First-principles data

ClHg2P [Pmma] / r²SCAN+rVV10 / nearest neighbours (Hg–P): 2.41 Å / nearest neighbours (Hg–Cl): 2.65 Å
Ca2Pt4Zn3Al [P-4m2] / r2SCAN meta-GGA / nearest neighbours (Pt–Zn): 2.48 Å / nearest neighbours (Pt–Al): 2.52 Å / nearest neighbours (Ca–Zn): 3.14 Å
In2Pd4Sr [I4/mcm] / r2SCAN meta-GGA / nearest neighbours (Pd–In): 2.73 Å / nearest neighbours (Sr–Pd): 3.21 Å
P6Sc5Ti [C2/m] / r2SCAN meta-GGA / nearest neighbours (Ti–P): 2.56 Å / nearest neighbours (Sc–P): 2.63 Å
Bi2Ga2Sr [P2/m] / r²SCAN+rVV10 / nearest neighbours (Ga–Ga): 2.42 Å / nearest neighbours (Ga–Bi): 2.77 Å / nearest neighbours (Sr–Bi): 3.36 Å
Zr9TiIn2 [P4/mmm] / r2SCAN meta-GGA / nearest neighbours (Zr–Ti): 3.12 Å / nearest neighbours (Zr–Zr): 3.12 Å / nearest neighbours (Zr–In): 3.15 Å
Co3Pt4V2 [C2/m] / r2SCAN meta-GGA / nearest neighbours (V–Co): 2.54 Å / nearest neighbours (Co–Pt): 2.60 Å
Sc6Te2V [P-62m] / r2SCAN meta-GGA / nearest neighbours (Sc–V): 2.71 Å / nearest neighbours (Sc–Te): 3.01 Å
ordered Zr0.5Ti0.5As [P-6m2] / r2SCAN meta-GGA / nearest neighbours (Ti–As): 2.54 Å / nearest neighbours (Zr–As): 2.68 Å
C12H23NO4 [Cc] / r²SCAN+rVV10 / nearest neighbours (H–O): 1.04 Å / nearest neighbours (H–N): 1.05 Å / nearest neighbours (C–H): 1.09 Å / nearest neighbours (C–O): 1.22 Å
Ac2PbAt2 [R-3m] / r²SCAN+rVV10 / nearest neighbours (Ac–Pb): 3.35 Å / nearest neighbours (Ac–At): 3.53 Å
GeS [Pmma] / r²SCAN+rVV10 / nearest neighbours (Ge–S): 2.24 Å
Br4KRh [C2/c] / r²SCAN+rVV10 / nearest neighbours (Rh–Br): 2.47 Å / nearest neighbours (K–Br): 3.22 Å
CuGa4La2Rh3 [P-4m2] / r2SCAN meta-GGA / nearest neighbours (Cu–Ga): 2.48 Å / nearest neighbours (Rh–Ga): 2.48 Å / nearest neighbours (La–Rh): 3.29 Å
Be5Fe [F-43m] / r2SCAN meta-GGA / nearest neighbours (Be–Be): 2.07 Å / nearest neighbours (Fe–Be): 2.43 Å
Bi2FeZr6 [P-62m] / r2SCAN meta-GGA / nearest neighbours (Zr–Fe): 2.63 Å / nearest neighbours (Zr–Bi): 3.06 Å
AsNi2Te2 [P6_3/mmc] / r²SCAN+rVV10 / nearest neighbours (Ni–Ni): 2.46 Å / nearest neighbours (Ni–As): 2.48 Å / nearest neighbours (Ni–Te): 2.52 Å
ClI4Pa [I4/m] / r²SCAN+rVV10 / nearest neighbours (Pa–Cl): 2.70 Å / nearest neighbours (Pa–I): 2.89 Å
Pb2CuCl6 [P21/c] / r²SCAN+rVV10 / nearest neighbours (Cu–Cl): 2.28 Å / nearest neighbours (Pb–Cl): 2.85 Å
BCl4KO12S4 [Cc] / r2SCAN meta-GGA / nearest neighbours (S–O): 1.42 Å / nearest neighbours (B–O): 1.46 Å / nearest neighbours (S–Cl): 2.01 Å / nearest neighbours (K–O): 2.69 Å
Ba2YbCmO6 [Fm-3m] / r2SCAN meta-GGA / nearest neighbours (Cm–O): 2.15 Å / nearest neighbours (Yb–O): 2.16 Å / nearest neighbours (Ba–O): 3.05 Å
Rb3KLi2Bi2 [P3m1] / r²SCAN+rVV10 / nearest neighbours (Li–Bi): 3.14 Å / nearest neighbours (K–Li): 3.62 Å / nearest neighbours (Rb–Bi): 3.70 Å / nearest neighbours (Rb–Li): 3.70 Å
Al7Ti3 [C2/m] / r2SCAN meta-GGA / nearest neighbours (Al–Al): 2.71 Å / nearest neighbours (Ti–Al): 2.72 Å
MgPdGa5 [P4/mmm] / r2SCAN meta-GGA / nearest neighbours (Pd–Ga): 2.60 Å / nearest neighbours (Ga–Ga): 2.73 Å / nearest neighbours (Mg–Ga): 2.84 Å